First-principles data

Task: estimate the PBEsol result for the (10-10) surface of Ti2InN3 (P-3m1) (5.3 Å film).
Answer: ionization energy 5.55 eV

Q: What does r²SCAN+rVV10 give for a (0 1 0)-oriented surface of TiAlAs (#43) (6.7 Å thick) (remark: doubtful: it includes the strain energy of another functional's geometry)?
A: The surface formation energy is 1.85 J/m2.

Q: What does SevenNet-l3i5 (machine-learned potential) give for CdHgTe2 (P3m1)?
A: The volume is 36.8 Å^3/atom.

Q: What does r2SCAN give for the (101) surface of C16 Zr2Ni (I4/mcm) (4.1 Å film) (remark: doubtful: it includes the strain energy of another functional's geometry)?
A: The surface formation energy is 1.81 J/m2.

Task: estimate the PBE result for Ga4AlSb5 (#44).
Answer: volume 29.9 Å^3/atom

Q: What does HSE06 give for a neutral Se monovacancy (V_Se) in a sheet of Hf3S4Se2 (27-atom supercell)?
A: The computed largest eigenvalue gap in the neighborhood of the Fermi level is 1.876 eV and the computed highest occupied to lowest unoccupied eigenvalue gap is 0.159 eV.

Task: estimate the PBE result for a neutral Si monovacancy (V_Si) in beta-Y2Si2O7 (33-atom supercell).
Answer: average outward breathing displacement of the defect's nearest neighbours 0.196 Å and max. displacement of host atoms 0.587 Å

Q: What does LDA give for B substituting for Si in stannite Cu2HgSiTe4 (I-42m) (1 in 4)?
A: The computed largest eigenvalue gap in the neighborhood of the Fermi level is 0.204 eV and the computed highest occupied to lowest unoccupied eigenvalue gap is 0.000 eV.